1. Zr [P63/mmc], Ir migration by the interstitial mechanism: RPBE on r2SCAN geometries (remark: the same calculation in r2SCAN missed its lab check; a lower path may be missing) maximum saddle-point energy along the path, referenced to the guest atom on a substitutional site 1.17 eV
2. MgO, Mg-site Re, charge-state-specific ground-state geometry: r2SCAN (remark: not checked against measurements) transition level ε(+1/0) measured from the VBM 3.87 eV, pressure coefficient of the energy separation from the VBM up to the (+1/0) level -2 meV/GPa, pressure coefficient of the (+1/0) transition level relative to the conduction band, as depth below the CBM 63 meV/GPa
3. Mo [Im-3m], cleavage fracture on a (100) plane decorated with Au_Mo substitutional defects, gold sheet concentration 2.52/nm², equivalent to 1 in every 4 primitive planar cells, neutral supercell, split at an interlayer distance of 1.58 Å: RPBE on rescaled r2SCAN geometries (remark: not checked against measurements; may be of another magnetic state) W_sep(with Au) − W_sep(pure) per Au atom for rigid cleavage -2.75 eV, peak cohesive stress in unrelaxed cleavage, approximated by the stress at r2SCAN's peak-stress opening 31.5 GPa, estimated change in peak cohesive stress (σ_max − σ_max,pure)/σ_max,pure at the r2SCAN peak-traction opening -15.2 %
4. (010)-oriented monoclinic HfO2 between two (001)-oriented TiN electrodes with O added at an areal density of 7.5 nm⁻², Ti atom (bonded to 3 O at 1.85 to 2.17 Å, 3 N at 2.05 to 2.63 Å and 1 F at 2.47 Å; bonded to the added F; 0.9 Å outside the electrode's outer plane) at interstitial F (0.6 Å outside the electrode's outer plane) in a stack: r2SCAN (remark: one small model of the interface; includes a wider rearrangement of the stack; atoms move off their sites) Bader charge on Ti in the ground state 2.20 e
5. α-quartz GeO2 [P3121], Ge-site Al complexed with O-site F, charge -1, spin 1/2, about C1 symmetry, nucleus: Ge with 3 O at 1.79 Å, with the most spin: DD-PBE0 on HSE06 geometries (remark: this charge is never the stable one) ⁷³Ge quadrupolar coupling constant 16.9 MHz, ∫(ρ↑ − ρ↓) dV over the atom's Voronoi cell 0.496 electrons
6. F⁻/NH4⁺ attack on the Si–N bond of Si(OSiH3)(NH2)2–NHSiH3 (SiON cluster model) in water, associative mechanism, 3 additional explicit waters, preformed etchant complex at 1 mol/L: ωB97M-V/C-PCM//B3LYP-D4 (remark: this method missed its lab check; the change with temperature is unreliable; probably overstates the barrier, as another protonated group would leave first; ωB97M-V's Si-N barriers are far below those from measured etch rates) log10 of the Eyring rate constant per bond (s⁻¹) at 80 °C and 1 M preassociated etchant 3.1
7. bare monoclinic ZrO2(-111), N atom (bonded to 2 H and N, and to Zr of the surface; donating an H bond to O) of intact adsorbed N2H4, coverage 0.75 per nm²: r2SCAN ΔSCF on r2SCAN+rVV10 geometries (remark: not checked against measurements) chemical shift ΔE_b of the nitrogen 1s binding energy relative to nitrogen bonded to 2 hydrogen atoms and to nitrogen in N2H4 vapour 0.31 eV, initial-state contribution to the N 1s core-level shift relative to N bonded to 2 H and N in gas-phase N2H4 2.33 eV, final-state contribution to the N 1s core-level shift relative to N bonded to 2 H and N in gas-phase N2H4 -2.02 eV
8. GaN, Ga-site Li complexed with the Li interstitial, charge 0, spin 1/2, about Cs symmetry, nucleus: Ga with 4 N at 1.93 to 1.96 Å, 1.94 Å from the atom with the most spin: HSE06 ⁶⁹Ga quadrupole coupling constant 16.0 MHz, electric field gradient asymmetry parameter 0.22, ∫(ρ↑ − ρ↓) dV over the atom's Voronoi cell -0.008 electrons, s-projected spin magnetization within the atom's PAW sphere -0.005 electrons, p-orbital spin population in the atom's PAW sphere -0.012 electrons, N_d↑ − N_d↓ in the atom's PAW sphere 0.007 electrons
9. corundum (Al2O3), Mo interstitial, total magnetization (μB): 2 for q = +2, 1 for q = +1: HSE06 (remark: such values missed their lab check) E_rel (q = +2, from the q = +1 geometry) 1.12 eV, Huang-Rhys parameter for charge state +2, from the relaxed geometry of charge state +1 13, effective harmonic phonon energy of the q = +2 potential energy curve in the +2/+1 configuration coordinate diagram 80 meV, E_rel (q = +1, from the q = +2 geometry) 1.11 eV, Huang-Rhys parameter for charge state +1, from the relaxed geometry of charge state +2 13, effective harmonic phonon energy of the q = +1 potential energy curve in the +2/+1 configuration coordinate diagram 80 meV
10. indium zinc oxide (amorphous, 1 In per 1 Zn), In atom (bonded to 6 O at 2.04 to 2.48 Å), quenched sample no. 7, free of defects: HSE06 on r2SCAN geometries (remark: such values missed their lab check, which had only other elements; a learned potential made the glass) ¹¹⁵In quadrupolar coupling constant C_Q -423 MHz
11. β-Ga2O3 [C2/m], Ga-site Al complexed with Ga-site Mg, charge 0, spin 1/2, on the Ga site with 6 O at a mean 2.00 Å and the Ga site with 6 O at a mean 2.00 Å, about C1 symmetry, nucleus: Mg with 6 O at 1.97 to 2.17 Å, part of the defect, 2.17 Å from the atom with the most spin: r2SCAN on HSE06 geometries (remark: the isotropic part lacks core polarization) ²⁵Mg isotropic hyperfine coupling constant 1.83 MHz, axial component b of the ²⁵Mg hyperfine tensor (A_∥ = A_iso + 2b) -0.17 MHz
12. gas-phase formation of PtH(CH2CHCH2) and GeH3CH2CHCH2 from Pt(CH2CHCH2)2 and GeH4 via ligand exchange: ωB97M-V//ωB97X-D3(BJ) (remark: not checked against measurements) enthalpy of the singlet transition state for step 1 of 2 relative to the separated reactants at 298 K 30.4 kJ mol⁻¹
13. 4H-SiC, Si-site Mg complexed with a missing C atom, 4H polytype, charge -2, on the C site with 4 Si at 1.88 to 1.90 Å and the Si site with 4 C at 1.88 to 1.89 Å, atom: Mg with 3 C at 2.10 to 2.16 Å, part of the defect: PBEsol ΔSCF on r2SCAN geometries (remark: such values missed their lab check, which had only other elements; the frozen core may make Mg's shifts 10 to 20% too large) Mg 2p BE shift referenced to the magnesium-on-silicon defect with charge -2 0.85 eV
14. gallium zinc oxide (amorphous, 1 Ga per 1 Zn), Zn atom (bonded to 4 O; 2.53 Å from the defect) at interstitial H (charge +1; as a hydroxyl; nearest metals Zn at 2.2 Å, Zn at 2.5 Å, Ga at 2.7 Å, Zn at 2.7 Å and Ga at 2.8 Å): r2SCAN (remark: not checked against measurements; a learned potential made the glass; includes a lasting rearrangement of the glass; without the cell's charged background, about 0.2 eV higher per unit of positive charge; with the core hole its sign may differ) initial-state Zn 1s core-level binding energy shift relative to the Zn average in the defect-free film 0.43 eV, Zn 1s binding energy shift in the initial-state approximation, relative to the same atom without the defect 0.30 eV
15. CN* on Si-terminated Mo3Si(110) precovered with 17.7 Si*/nm², 1.35 nm² surface supercell: rev-vdW-DF2 (remark: the surface itself rearranges; the search may have missed a lower arrangement of the layer) adsorbate net charge from Bader charge analysis -3.05 e, change in work function due to adsorption -0.05 eV, highest harmonic wavenumber of the adsorbate 974 cm⁻¹
16. gaseous Sb(tBu)Cl2, name: (tert-butyl)dichloroantimony: binary-encounter-Bethe (BEB) theory on G0W0 levels//ωB97X-D3(BJ) (remark: not checked against measurements) total ionization cross section at an incident electron energy of 10 eV 0.147 Å², total ionization cross section at an incident electron energy of 12 eV 0.778 Å², total ionization cross section at an incident electron energy of 15 eV 3.60 Å², total ionization cross section at an incident electron energy of 20 eV 9.15 Å², total ionization cross section at an incident electron energy of 30 eV 16.7 Å², total ionization cross section at an incident electron energy of 50 eV 22.3 Å²
17. Si(100)-(2×1), with one OH and one H on each dimer, and every OH on the same side of the row, C atom (in C4H8O; bonded to 2 H and 2 C; one of 2 alike) of reacted butanal (inserted into a surface Si-Si bond), coverage 0.85 per nm²: r2SCAN ΔSCF on r2SCAN+rVV10 geometries (remark: not checked against measurements; the surface is metastable, as it has a lower form; other products may be lower) core-level C 1s binding-energy shift (relative to C bonded to 2 H and 2 C in gaseous butanal, a mean over 2 such atoms) -1.54 eV, initial-state part of the C 1s shift (relative to C bonded to 2 H and 2 C in gaseous butanal, a mean over 2 such atoms) -0.23 eV, final-state (screening) part of the C 1s shift (relative to C bonded to 2 H and 2 C in gaseous butanal, a mean over 2 such atoms) -1.31 eV
18. Al(CH3CH(CH2)CH3)2Cp adsorbed on Al/Ru-terminated RuAl(110): rev-vdW-DF2 (remark: this method missed its lab check; an adsorbate's ring lies on the surface, and has nearly left its metal) ΔE_f (reference: Al(CH3CH(CH2)CH3)2Cp gas) -3.45 eV, formation energy relative to Al(s), CH4(g) and H2(g) 7.45 eV
19. InSb (F-43m) with Cd on 3.12% of the In sites (4.5×10²⁰ cm⁻³), periodic array of neutral dopants, at the undoped r2SCAN+rVV10 lattice, no spin-orbit coupling: LAK on r2SCAN geometries (remark: the same calculation in HSE06 missed its lab check) blue shift of the absorption edge 0.389 eV, hole effective mass from the plasma frequency 0.382 m_0, bare free-carrier plasmon energy 1.28 eV
20. bilayer of a-Al2O3 on top of a-InGa3Zn2O8, O atom (bonded to 1 H at 0.96 Å, 1 Ga at 1.85 Å and 1 Zn at 2.10 Å; bonded to the added H; 1.9 Å into the amorphous InGa3Zn2O8 from the interface) at a Ga vacancy with added H (charge -2; 1.6 Å into the amorphous InGa3Zn2O8 from the interface) in a stack: r2SCAN ΔSCF on HSE06 geometries (remark: atoms' shifts narrowly missed their lab check; one small model of the interface; includes a wider rearrangement of the stack; atoms move off their sites) O 1s core-level shift with respect to the mean binding energy in the interior of a-InGa3Zn2O8 without the defect 1.48 eV
21. *Ta(CH3)3Cl2 decomposition to *Ta(CH3)2Cl2 + *CH3 over the Si-terminated (10-12) facet of TaSi2 already covered by 7.9 Cl adatoms per nm², 1.53 nm² surface supercell: rev-vdW-DF2 (remark: this method missed its lab check on clean surfaces' barriers; the surface itself rearranges; counts from the reactant's rearranged layer; the top may be too high, as its layer is in a higher form than the reactant's; may include a further rebuilding of the surface; DFT didn't follow the whole path; it binds differently on the clean surface) TS energy shift, covered minus clean surface, gas-referenced 1.44 eV
22. the gas-phase dissociative ionization e⁻ + Se(NEt2)(OH) → Se(NEt2) + OH⁺ + 2 e⁻: B2GP-PLYP-D3(BJ)//ωB97X-D3(BJ) (remark: not checked against measurements) thermochemical threshold E_th(0 K) 15.41 eV
23. Co(acac)3 adsorbed on Co/Si-terminated CoSi2(110), acac: acetylacetonate: rev-vdW-DF2 ΔZPE_ads -0.07 eV, adsorbate net charge from Bader charge analysis -2.64 e, work function change upon adsorption at one adsorbate per 1.62 nm² -1.36 eV, highest harmonic wavenumber of the adsorbate 3120 cm⁻¹
24. amorphous In-Zn oxide (In:Zn = 1:2), O atom (neighbours Zn at 1.94 Å (which has 3 O), Zn at 2.03 Å (4 O), In at 2.19 Å (6 O), In at 2.28 Å (6 O); 2.77 Å from the defect) at an O vacancy holding one H (charge -1; as H on metal; the missing O was bonded to 4 Zn; nearest metals Zn at 1.8 Å, Zn at 1.8 Å, Zn at 2.0 Å, Zn at 2.1 Å and Zn at 2.9 Å): HSE06 on r2SCAN geometries (remark: such values missed their lab check; a learned potential made the glass; it may ionize in a larger cell; metals trap two of the electrons, and in HSE06 such forms are almost never as stable as charge +1) C_Q (e²qQ/h) of ¹⁷O 2.51 MHz, quadrupolar asymmetry parameter η_Q 0.56
25. HF-loaded (1.0 per nm²) AlN(0001) with 75 % F coverage relative to top-layer Al, surface unit cell of 1.00 nm²: rev-vdW-DF2//r2SCAN+rVV10 (remark: a rebuilt layer, which a real surface needn't reach; the polar slab has an unscreened field) vacuum potential energy step change from the unmodified surface, relative to the deep-slab potential 0.55 eV
26. (110) facet of ZnF2, ligand transfer F* + AlCl(CH3)2 → CH3* + AlFCl(CH3), which hands CH3 to a top Zn atom (originally bonded to 5 F; already with 1 CH3 in place of as many F), surface unit cell of 1.65 nm²: r2SCAN+rVV10 (remark: other bonds change too; the ligand ends on another atom) carbon-zinc distance in the product between the atoms that were meant to bond 3.24 angstrom
27. surface reaction AlH(CH3)2I* → AlH(CH3)I* + CH3* on θ-phase CuAl2(101) (Al/Cu termination): rev-vdW-DF2 (remark: the surface itself rearranges; the barrier may be far too high, as the path may not begin at the reactant's lowest pose) Al-C separation at the saddle point for the dissociating bond 2.62 angstrom, ν_imag of the transition state (magnitude, slab frozen) 106 cm⁻¹, net atomic Bader charges summed over the adsorbate in the transition state -1.08 e, ΔZPE‡ (forward) -0.02 eV
28. in-plane Pt diffusion at the Cu(111)/TiN(111) coincidence interface (N-terminated TiN), commensurate 4:3 interface supercell, rotated 30°, TiN strained -2.4%/-2.4%: r2SCAN (remark: this method missed its lab check; an idealized interface) segregation energy from the energetically most favorable site in bulk copper (negative if exothermic) 0.01 eV
29. HfO2 [Pca21], Mg on Hf's site, charge -1, spin 1/2, about C1 symmetry, nucleus: O with 2 Hf at 1.99 to 2.07 Å and 1 Mg at 2.15 Å, 2.67 Å from the atom with the most spin: HSE06 (remark: this charge is never the stable one; the electron may be partly the host's own) p-orbital spin population in the atom's PAW sphere 0.032 electrons
30. HF-induced splitting of TiF3-OTi(OH)3 (TiO2 model cluster) at its Ti–O bond with H3O⁺ as co-reactant under aqueous conditions, microsolvated by 3 additional H2O, c(preassociated etchant) = 1 mol/L, entering ligand first adds to the metal center: PBE0-D3(BJ)/SMD//B3LYP-D4 (remark: this method missed its lab check; includes the metal's uptake of water; the metal may hold too few waters; forms with a further bridge, which can be much lower, were left out) ΔG_RC relative to isolated reactants (T = 25 °C) -36.3 kJ mol⁻¹, intermediate free energy referenced to the free reactants (bond not yet broken, entering group other than water bonded to the metal, 25 °C) -57.5 kJ mol⁻¹, ΔG of the product complex vs. separated reactants (25 °C) -43.0 kJ mol⁻¹
31. Al migration along the Σ5 (210)[001] symmetric tilt grain boundary in fcc Ir: RPBE (remark: the same calculation in r2SCAN missed its lab check) [001] diffusion activation energy, migration plus any defect formation 2.35 eV, [1-20] diffusion activation energy, migration plus any defect formation 2.94 eV, activation energy difference relative to bulk diffusion, along the easiest direction -1.50 eV, activation energy in the easiest direction minus the bulk value, plus the segregation energy -1.89 eV
32. substitutional W_Si near the interface of SiO2 on a Si3N4 substrate, interface 2, depth 1.2 Å into a-SiO2, CN(N) = 1, CN(O) = 3: HSE06 (remark: one site in one model; this method missed its lab check) isotropic HFCC (183W) of the atom with the largest spin population, charge state 0 -47.4 MHz